Calculated properties

formula & space group & method & elastic constant C11 [GPa] & elastic constant C12 [GPa] & elastic constant C13 [GPa] & elastic constant C33 [GPa] & elastic constant C44 [GPa] \\
\hline
Na2PdO6 & R-3 & PET-OMat-S (machine-learned potential) & 60.03 & 37.87 & 47.48 & 101.8 & 6.28 \\
FeAuGa2 & P4/mmm & SevenNet-l3i5 (machine-learned potential) & 159.2 & 109.3 & 110.2 & 139.1 & -34.79 \\